First-principles data

* hexagonal LaAg5 in #191: DFT-r2SCAN lattice parameter along the a axis 5.610 Å, c 4.674 Å, crystal density 8.842 g/cm^3, mean distance to the closest neighbouring atom 2.890 Å
* rhombohedral YPdGe2 in #166: DFT-r2SCAN lattice parameter along the a axis 4.165 Å, c 15.37 Å, crystal density 7.349 g/cm^3, mean distance to the closest neighbouring atom 2.653 Å